{"compound": "GeAs", "space_group": "C2/m", "method": "r2SCANh", "cell volume per atom [Å³ per atom]": 26.0}
{"compound": "Na2ScInS4", "space_group": "P2/m", "method": "r2SCAN+rVV10", "B_0 [GPa]": 57}